compound & symmetry & case & theory & result \\
\hline
Y2Fe3Si & P63/mmc & (10-10) surface, 4.4 Å film & DFT-PBEsol & average nearest-neighbour interatomic distance 2.479 angstrom; z$_{max}$ − z$_{min}$ of the slab's atomic positions 3.274 angstrom; separation of the closest pair of atoms 2.230 angstrom \\
Au4Al & P213 & (001) surface, 6.9 Å film & DFT-r2SCAN & average nearest-neighbour interatomic distance 2.591 angstrom; z$_{max}$ − z$_{min}$ of the slab's atomic positions 5.240 angstrom; separation of the closest pair of atoms 2.510 angstrom \\
NbRhAl$_2$ & - & thin film exposing the (110) face, slab thickness of about 8 Å, indexed in the ordered cell, Al atoms nearest the surface replaced with Ru & DFT-PBEsol & average nearest-neighbour interatomic distance 2.496 angstrom; thickness d from the bottommost to the topmost atom 6.329 angstrom; separation between a replacement atom and the closest atom in the rest of the thin film 2.533 angstrom \\
cubic Fe$_3$Sn(111) slab & Pm$\bar{3}$m & t$_{film}$ = 4.3 Å & DFT-PBEsol & average nearest-neighbour interatomic distance 2.453 angstrom; z$_{max}$ − z$_{min}$ of the slab's atomic positions 3.022 angstrom; separation of the closest pair of atoms 2.362 angstrom \\
K2MnGeF6 & R-3 & (10-10) surface, 5.2 Å film & DFT-PBEsol & average nearest-neighbour interatomic distance 2.101 angstrom; z$_{max}$ − z$_{min}$ of the slab's atomic positions 4.978 angstrom; separation of the closest pair of atoms 1.904 angstrom \\
tetragonal SrNi$_2$Si$_2$N(100) slab & I4/mmm & t$_{film}$ = 9.5 Å & DFT-r2SCAN & average nearest-neighbour interatomic distance 2.045 angstrom; z$_{max}$ − z$_{min}$ of the slab's atomic positions 7.842 angstrom; separation of the closest pair of atoms 1.693 angstrom \\
Zr5RuFe4 & P4/mmm & (110) surface, 6.7 Å film & DFT-PBEsol & average nearest-neighbour interatomic distance 2.654 angstrom; z$_{max}$ − z$_{min}$ of the slab's atomic positions 4.619 angstrom; separation of the closest pair of atoms 2.557 angstrom \\
tetragonal EuZn$_2$Sn$_2$(100) slab & P4/nmm & t$_{film}$ = 4.5 Å & DFT-PBEsol & average nearest-neighbour interatomic distance 2.782 angstrom; z$_{max}$ − z$_{min}$ of the slab's atomic positions 2.989 angstrom; separation of the closest pair of atoms 2.659 angstrom \\
SrMg6La5 & Immm & (100) surface, 8.3 Å film & DFT-r2SCAN & average nearest-neighbour interatomic distance 3.374 angstrom; z$_{max}$ − z$_{min}$ of the slab's atomic positions 6.188 angstrom; separation of the closest pair of atoms 3.324 angstrom \\
BaThSb2 & R-3m & (11-20) surface, 9.2 Å film & DFT-PBEsol & average nearest-neighbour interatomic distance 3.135 angstrom; z$_{max}$ − z$_{min}$ of the slab's atomic positions 6.998 angstrom; separation of the closest pair of atoms 3.019 angstrom \\
monoclinic Be$_2$ZnTe$_3$(010) slab & Cc & t$_{film}$ = 12.2 Å & DFT-HSE06 & average nearest-neighbour interatomic distance 2.444 angstrom; z$_{max}$ − z$_{min}$ of the slab's atomic positions 10.54 angstrom; separation of the closest pair of atoms 2.358 angstrom \\
MnAu$_3$ & - & thin film exposing the (100) face, about 8 Å thick, with palladium in place of the outermost gold & DFT-PBEsol & average nearest-neighbour interatomic distance 2.701 angstrom; thickness d from the bottommost to the topmost atom 5.714 angstrom; separation between a replacement atom and the closest atom in the rest of the thin film 2.634 angstrom \\